First-principles data

When PaCl4 (I41/amd) (on the lattice of PaBr4) is calculated with r2SCANh+D4, the net magnetic moment μ is 0.2 μ_B/atom. When tetragonal Tl2MnGeTe4 (I-42m) ((001)-plane biaxial strain: +1.2%) is calculated with PBEsol, the net magnetic moment μ is 0.0 μ_B/atom. We ran PBE on orthorhombic Zr3V2Si3 (Cmcm) and found that its net magnetic moment μ is 0.0 μ_B/atom. We ran r²SCAN on trigonal MnFeCo4Ni2 (P3m1) ((0001)-plane biaxial strain: +2%) and found that its net magnetic moment μ is 1.8 μ_B/atom. When orthorhombic CrZn2Te3 (Imm2) (under 1.5 GPa pressure) is calculated with PBEsol, the net magnetic moment μ is 0.7 μ_B/atom. We ran vdW-DF on Mn6GaSn (P-6m2) (spins alternating (0001) planes) and found that its net magnetic moment μ is 0.1 μ_B/atom. We ran LDA on tetragonal MnLaYO4 (I4mm) (same cell size and shape as MgLaYO4) and found that its net magnetic moment μ is 0.6 μ_B/atom. We ran r²SCAN on a two-dimensional (2D) nanosheet of NiO8Cl2 and found that its net magnetic moment μ is 0.2 μ_B/atom. We ran PBE+U on Rb2CoTe2O6 (C2/m) and found that its net magnetic moment μ is 0.0 μ_B/atom. When trigonal TaVS2Se2 (P3m1) (under 1.5 GPa pressure) is calculated with PBE+D3(BJ), the net magnetic moment μ is 0.1 μ_B/atom. We ran PBE+U on tetragonal La2Ag2V3O10 (I4/mmm) and found that its net magnetic moment μ is 0.2 μ_B/atom. When orthorhombic TaVO4 (Cmmm) (same cell size and shape as TaWO4) is calculated with PBEsol, the net magnetic moment μ is 0.3 μ_B/atom. We ran PBE+U on trigonal MnZnO2 (P3m1) and found that its net magnetic moment μ is 1.2 μ_B/atom. We ran PBE on monoclinic CoPd2Au2Cu (Pm) ((001)-plane biaxial strain: +1%) and found that its net magnetic moment μ is 0.4 μ_B/atom. When tetragonal MnFePtNi5 (P4/mmm) ((100)-plane biaxial strain: -2%) is calculated with PBEsol, the net magnetic moment μ is 1.2 μ_B/atom. When Fe4CoPdNi2 (Amm2) (+4.5% biaxial strain in the (001) plane) is calculated with PBEsol, the net magnetic moment μ is 1.8 μ_B/atom.